{"compound": "alpha′-FeCo", "method": "WC", "remark": "doubtful: it includes the strain energy of another functional's geometry", "mixing energy relative to Fe and Co in the Im-3m structure [meV/atom]": -98.86}
{"compound": "D03 FeCo3", "method": "PET-OMat-S (machine-learned potential)", "mixing energy relative to Fe and Co in the Im-3m structure [meV/atom]": -49.12}